With ωB97M-V//r2SCAN+rVV10, we obtain for OH adsorbed on amorphous SiO2 with 4.1 OH per nm² (not dissociated, surface concentration 0.69E14 cm-2) (remark: the same calculation in r2SCAN+rVV10 missed its lab check; distant slab atoms move, so it may depend on the cell's size; one small patch, and a learned potential made the glass; the surface is metastable, as it has a lower form; a bond of the surface opens) an E_slab+ads − E_slab − E_ads,free of -0.76 eV.

With RPBE-D3//r2SCAN+rVV10, we obtain for N2O adsorbate on a bare β-Si3N4(0001) slab (not dissociated, surface concentration 0.67E14 cm-2) (remark: not checked against measurements; the surface is metastable, as it has a lower form) an E_slab+ads − E_slab − E_ads,free of -1.95 eV.

With rev-vdW-DF2//r2SCAN+rVV10, we obtain for CHF3 adsorbed on Si(100)-(2×1), with one OH and one H on each dimer, and every OH on the same side of the row (coverage 0.85 per nm², intact) (remark: not checked against measurements) an E_slab+ads − E_slab − E_ads,free of -0.26 eV.

With ωB97M-V//r2SCAN+rVV10, we obtain for GeH4 adsorbed on Cl-terminated Ge(100)-(2×1) with one Cl per dimer atom (not dissociated, surface concentration 0.78E14 cm-2) (remark: not checked against measurements) an E_slab+ads − E_slab − E_ads,free of -0.16 eV.

With r2SCAN+rVV10//rev-vdW-DF2, we obtain for H2 on Mo(110) with 8.0 preadsorbed O atoms per nm² (in-plane cell area 1.12 nm²) (remark: the same calculation in rev-vdW-DF2 missed its lab check on clean surfaces) a chemisorption or physisorption energy (negative if bound) of -0.08 eV.

With RPBE-D3//r2SCAN+rVV10, we obtain for InMe3 adsorbed on Si0.5Ge0.5(100)-(2×1), with one H on each dimer atom (not dissociated, surface concentration 0.82E14 cm-2) (remark: not checked against measurements; one random arrangement of the alloy; at best metastable, as a reacted form is lower in r2SCAN+rVV10) an E_slab+ads − E_slab − E_ads,free of -0.44 eV.

Calculations on NMe3 adsorbed on fluorinated monoclinic HfO2(-111), with 18.3 F per nm² (not dissociated, surface concentration 0.76E14 cm-2) with ωB97M-V//r2SCAN+rVV10 (remark: not checked against measurements; the surface is metastable, as it has a lower form; a bond of the surface opens) yield an E_slab+ads − E_slab − E_ads,free of -1.29 eV.

With ωB97M-V//r2SCAN+rVV10, we obtain for NH3 on clean α-Al2O3(1-102) (not dissociated, surface concentration 0.82E14 cm-2) an E_slab+ads − E_slab − E_ads,free of -1.72 eV.

With rev-vdW-DF2, we obtain for Hf(OEt)4 adsorbed on bare Cu(111) (coverage 0.67 per nm², intact) (remark: the same calculation in r2SCAN+rVV10 missed its lab check; counts from the monomer, though the vapour can be largely dimers) an E_slab+ads − E_slab − E_ads,free of -1.30 eV.

With rev-vdW-DF2, we obtain for atomic fluorine adsorbed on iridium (211) with silicon preadsorbed at 16.4 atoms/nm² (in-plane cell area 1.09 nm²) (remark: this method missed its lab check on clean surfaces; the surface itself rearranges; the layer is metastable) a chemisorption or physisorption energy (negative if bound) of -5.58 eV and a coverage-induced change in adsorption energy from the clean surface (positive if weaker) of -1.33 eV.

With ωB97M-V//r2SCAN+rVV10, we obtain for AlMe2Cl adsorbed on bare anatase TiO2(001) (not dissociated, surface concentration 0.78E14 cm-2) (remark: not checked against measurements; the real surface's reconstruction is left out; counts from the monomer, though the vapour can be largely dimers; at best metastable, as a reacted form is lower in r2SCAN+rVV10) an E_slab+ads − E_slab − E_ads,free of -3.11 eV.

Calculations on Pt(MeCp)Me3 adsorbed on hydroxylated monoclinic ZrO2(-111), with 4.5 bridging OH per nm² (not dissociated, surface concentration 0.75E14 cm-2) with ωB97M-V//r2SCAN+rVV10 (remark: not checked against measurements) yield an E_slab+ads − E_slab − E_ads,free of -1.00 eV.

Calculations on C2H6 adsorbed on Ru(0001) with rev-vdW-DF2 (remark: this method missed its lab check) yield a chemisorption or physisorption energy (negative if bound) of -0.27 eV and a formation energy with CH4(g) and H2(g) as reference states of 0.44 eV.

Calculations on adsorbed CH2 on clean TiN(100) (not dissociated, surface concentration 0.86E14 cm-2) with RPBE (remark: the same calculation in r2SCAN+rVV10 missed its lab check) yield an E_slab+ads − E_slab − E_ads,free of -2.68 eV.

Calculations on HBr adsorbed on 4H-SiC(0001), with one H on each top Si atom (coverage 1.02 per nm², intact) with HSE06-D3//r2SCAN+rVV10 (remark: not checked against measurements) yield an E_slab+ads − E_slab − E_ads,free of -0.20 eV.

With rev-vdW-DF2//r2SCAN+rVV10, we obtain for atomic H adsorbed on fluorinated rutile SnO2(110), with 4.7 terminal F and 4.7 bridging F per nm² (θ = 0.78 nm⁻²) (remark: not checked against measurements; a self-trapped state could be lower; the gap nearly closes, so it's sensitive to the cell and method; depends on the slab's thickness) an E_slab+ads − E_slab − E_ads,free of -3.44 eV and a binding energy relative to ½ H2 (negative = more stable than ½ H2) of -1.01 eV.